First-principles data

r2SCAN+rVV10 gives Na2CuP (Cmcm) a mean electron effective mass of 0.27 electron masses.
r2SCAN+rVV10 gives BaPb2As2 (R-3m) a formation energy of -0.70 eV per atom.
r²SCAN gives MgCu4In (F-43m) a mean ε2 of the transitions between bands from 800 to 2500 nm of 22.5, a mean absorption of a small sphere in water from 700 to 1350 nm of 6.2 μm² per μm³ and a mean absorption of a small sphere in water from 400 to 700 nm of 14.1 μm² per μm³.
r²SCAN gives Sc3AlN (Pm-3m) a mean linear thermal expansion at 300 K in the full quasi-harmonic approximation by r2SCAN of 8.2 10⁻⁶/K and a share of the other modes' expansion at 300 K that stiffening modes cancel, by r2SCAN of 0.0 %.